We ran HSE06 hybrid DFT on BaCu₂Si₂N (I4/mmm) and found that its density of electronic states g(E) within roughly 0.2 eV on either side of the Fermi level is 0.239 states/eV per atom, its arithmetic mean of the Voigt and Reuss shear moduli is 51.39 GPa, its modulus of elasticity (Hill average) is 130.0 GPa, its elastic tensor component C11 is 145.2 GPa, its elastic tensor component C12 is 46.71 GPa and its elastic tensor component C13 is 60.31 GPa.
We ran HSE03 on TiIr₅ (Cmmm) and found that its density of electronic states g(E) within roughly 0.2 eV on either side of the Fermi level is 0.668 states/eV per atom.